DFT results

Compound; Symmetry; Functional; Average net Bader charge per La atom [e]; Average net Bader charge per Sc atom [e]; Average net Bader charge per Co atom [e]
Co7ScLa12; #148; r²SCAN; 0.72; 1.29; -1.42